Computed values

TM predicts that orthorhombic Y₂Mn₂FeCoGe₄ (C222, no. 21) (remark: doubtful: it includes the strain energy of another functional's geometry) has a formation energy per atom of -0.57 eV/atom.
PET-OMAD-S (machine-learned potential) predicts that orthorhombic Sr₄SnAs (Cmcm, no. 63) has a lowest ω_opt(Γ) (< 0 if imaginary) of -27.21 cm-1.
r2SCAN predicts that tetragonal CaRh₂TlSi (I4mm, no. 107) (under an applied pressure of 5 GPa) (remark: without LO-TO splitting) has an ω_max(Γ) of 397 cm-1.
MACE-MPA-0 (machine-learned potential) gives Si4C3Ge (P-43m) (-3% biaxial strain in the (001) plane) a strain energy per atom of 16.21 meV per atom and a mean in-plane stress (negative in compression) of -6.779 GPa.
optB88-vdW gives GaAlB2N4 (Pm) a calculated electronic band gap of 4.10 eV.
PBEsol predicts that Cd3Zn5S6Se2 (P3m1) (remark: without LO-TO splitting) has an ω_max(Γ) of 335 cm-1.
BEEF-vdW predicts that hexagonal MgCoMn₃O₈ (P6₃mc, no. 186) (remark: not the ground state) has an average volume per atom of 10.5 Å³/atom.
HSE06 predicts that tetragonal NbPt₃ (I4/mmm, no. 139) has a density of states within about 0.2 eV of the Fermi energy of 0.342 states/eV per atom and an average electron speed at the Fermi level of 6.221 10⁵ m/s.
LDA gives Ba2AgP (R-3m) a formation energy per atom of -0.59 eV/atom.
r²SCAN+D3(BJ) gives N2S3O2 (C2/c) (at 8 GPa) a calculated minimum direct band gap of 1.076 eV.
PBE0 gives rhombohedral ordered Zn₀.₂₅Hg₀.₇₅Se₀.₂₅Te₀.₇₅ (R3m, no. 160) a calculated minimum direct band gap of 0.581 eV.
r²SCAN+rVV10+SOC predicts that monoclinic GaBiS₃ (P2₁/m, no. 11) has an electron effective mass of 0.77 m₀.
PET-MAD-S 1.6 (machine-learned potential) predicts that Cu4PtAl5 (P4/mmm) (remark: without LO-TO splitting) has an ω_max(Γ) of 356 cm-1.
r2SCAN gives trigonal MoHf₂C₃ (P3m1, no. 156) a density of states within about 0.2 eV of the Fermi energy of 0.611 states/eV per atom.
r2SCAN predicts that rhombohedral Ca₄N₂HCl (R3̄m, no. 166) has a calculated electronic band gap of 2.58 eV.
rMS-RPBEl gives tetragonal Hf₂IrAg (P4/mmm, no. 123) a calculated electronic band gap of 0.00 eV.